Simulation summary

PrPaB$_{4}$C$_{4}$ in #83 by PBEsol, Reuss's bound at 300 K -> PBEsol-calculated K$_{Reuss}$ at 300 K 181 GPa